- gamma-Ir2Zn11: r2SCAN+rVV10//rev-vdW-DF2 (remark: not checked against measurements) enthalpy of formation at 298 K (harmonic approximation) -0.221 eV/atom
- amorphous InGaZnO4 (cooled at 270 K/ps), O atom (bonded to 1 In, 1 Ga and 1 Zn; 1.74 Å from the defect) at interstitial H (charge +1; as a hydroxyl; nearest metals Ga at 2.3 Å, Ga at 2.7 Å, Zn at 2.7 Å, In at 2.8 Å and Zn at 3.0 Å): r2SCAN (remark: not checked against measurements; a learned potential made the glass; without the cell's charged background, about 0.2 eV higher per unit of positive charge; with the core hole its sign may differ) initial-state contribution to the O 1s binding energy shift from the average over O atoms in the defect-free film 0.56 eV, initial-state O 1s core-level shift (CLS) from the same atom's binding energy in the pristine structure 0.52 eV
- Y-Pd-Zn compound YPdZn in Pnma, #62, r2SCAN-relaxed structure, b < a < c: LAK + Boltzmann transport with a constant mean free path (remark: not checked against measurements) relative resistivity change in a transverse magnetic field (orbital effect, averaged over three axes, B times mean free path of 100 T nm) 1.8 %, relative resistivity change in a transverse magnetic field (orbital effect, averaged over three axes, B times mean free path of 1000 T nm) 46 %, orbital magnetoresistance with field parallel to current (average of three axes, B times mean free path = 100 T nm) 0.92 %, orbital magnetoresistance with field parallel to current (average of three axes, B times mean free path = 1000 T nm) 18 %
- gas-phase reaction PH2(OSiMe3) → PH2 + OSiMe3: r2SCAN-D4//PBE0-D3(BJ) (remark: not checked against measurements) bond dissociation enthalpy at 298 K 357.1 kJ/mol
- hydroxylated (111) facet of bixbyite-structured In2O3 with 3.4 bridged OH groups/nm², band of the bend of OH bonded to three In (the higher in wavenumber of 2 such; one mode per cell) at the reacting site after the step O-H* + HfCl4 → O-HfCl3* + HCl, 1.8 nm² supercell: PBEsol (remark: not checked against measurements; the product may have lower forms) infrared intensity per cell for polarization perpendicular to the surface 0.0 km/mol
- gas-phase fragmentation of the rearranged SbOCl2⁺ cation to Cl⁺ and neutral SbOCl: ωB97M-V//ωB97X-D3(BJ) (remark: not checked against measurements; unsure, as CCSD(T) disagrees) D(0 K) 5.53 eV
- pyridine adsorbed on bare monoclinic HfO2(-111), adsorbed as the whole molecule, 0.76 per square nanometre: r2SCAN+rVV10 E_def(surface) 0.31 eV, energy cost of distorting the adsorbate from its free geometry to its adsorbed geometry 0.03 eV, interaction energy of the deformed adsorbate and surface -1.86 eV, nonlocal dispersion component of E_ads -0.36 eV
- TiSi2 (titanium silicide) in Fddd, #70, C54, lattice parameters b < a < c, pure shear stress on (011) in the [01-1] direction: r2SCAN (remark: past the first instability in r2SCAN) smallest titanium–silicon separation at maximum stress between atoms that were neighbours at zero strain 2.46 angstrom, d_max(Ti–Si) at peak stress over pairs that are neighbors at zero strain 3.09 angstrom, minimum Si–Si distance at maximum stress among atoms that are neighbors in the unstrained crystal 2.48 angstrom, longest Si–Si bond length at peak stress (bonds as defined in the unstrained crystal) 3.07 angstrom